Computed values

| Crystal | Symmetry | Method | Modulus of elasticity in shear [GPa] | Elastic modulus (E) [GPa] |
|---|---|---|---|---|
| monoclinic Li₄HgS₃ | C2/m | r²SCAN | 12.3 | 30 |